Calculated properties

We ran r²SCAN+rVV10 on hexagonal AuSn(10-11) on a tetragonal SrHBr(001) substrate and found that its minimum interfacial distance is 3.13 Å and its interface dipole is 0.07 eV.

We ran r²SCAN+rVV10 with HSE06 band edges on P63/mmc Ta4AlC3(0001) on R-3m B6P(01-12) (remark: this method failed a lab check: a barrier's change between two metals on one substrate) and found that its n-type SBH is 1.03 eV and its p-type SBH is 2.17 eV.

We ran r²SCAN+rVV10 on a cubic GaSb(110)/tetragonal CuGaTe2(110) junction (remark: this method missed its lab check) and found that its conduction band offset of GaSb with respect to CuGaTe2 is -0.17 eV.

When a trigonal Pr2O3(0001)/cubic Mg2Ge(111) junction is calculated with r²SCAN+rVV10 with HSE06 band edges (remark: 4f levels left out), the valence band offset of Pr2O3 with respect to Mg2Ge is -3.50 eV and the conduction band offset of Pr2O3 with respect to Mg2Ge is 1.28 eV.